First-principles data

[r2SCAN] Ba2YInAg2S2Se4 (C2/m) (remark: doubtful: the cell and its end members may not have kept one structure): energy of mixing from BaYAgSSe2 and BaInAgSSe2 in the Cmcm structure = 1.270 meV/atom